TcF₆ (#162) | rev-vdW-DF2 | density of states within about 0.2 eV of the Fermi level 1.709 states/eV per atom
SrMgCdSi2 (P42/mmc) | HSE06 | density of states within about 0.2 eV of the Fermi level 0.204 states/eV per atom
ZnAu2Ga (P63/mmc) | SCAN | density of states within about 0.2 eV of the Fermi level 0.178 states/eV per atom
δ-WN (P-6m2), +2.25% shear strain between [0001] and [1-100] | PBEsol | density of states within about 0.2 eV of the Fermi level 0.504 states/eV per atom | mean Fermi velocity 7.102 10⁵ m/s | energy relative to the unstrained cell 1.968 meV/atom | shear stress 2.743 GPa
Ge₃Se (#63) | r2SCAN | density of states within about 0.2 eV of the Fermi level 0.421 states/eV per atom | shear modulus (Hill average) 16.81 GPa | Young's modulus (Hill average) 45.24 GPa | Poisson's ratio (Hill average) 0.345 | longitudinal speed of sound in a polycrystal 3.450 km/s | transverse speed of sound in a polycrystal 1.677 km/s
Mo₂RuCo (#123) | WC | density of states within about 0.2 eV of the Fermi level 0.904 states/eV per atom | mean Fermi velocity 4.915 10⁵ m/s
RuNiAl₂ (#123) | PBEsol+SOC | density of states within about 0.2 eV of the Fermi level 0.349 states/eV per atom
Ti₃NiS₆ (#148), uniaxially strained by +3% along [1-100] | r2SCAN | density of states within about 0.2 eV of the Fermi level 0.349 states/eV per atom | energy relative to the unstrained cell 6.402 meV/atom | uniaxial stress, positive in tension 4.166 GPa
SrIrPb (#129), 4 GPa | BLYP | density of states within about 0.2 eV of the Fermi level 0.544 states/eV per atom
PtSn (Pm-3m) | PBEsol | density of states within about 0.2 eV of the Fermi level 0.512 states/eV per atom | mean Fermi velocity 7.500 10⁵ m/s | shear modulus (Hill average) 4.60 GPa | Young's modulus (Hill average) 13.66 GPa | energy relative to the P63/mmc structure 357.2 meV/atom | Poisson's ratio (Hill average) 0.484
CoAu₂Al₂ (#139) | LDA | density of states within about 0.2 eV of the Fermi level 1.056 states/eV per atom | spin polarisation near the Fermi level -65.17 % | largest spin moment on one atom 1.559 μB
ZnSnGePAs (P1) | optB88-vdW | density of states within about 0.2 eV of the Fermi level 0.041 states/eV per atom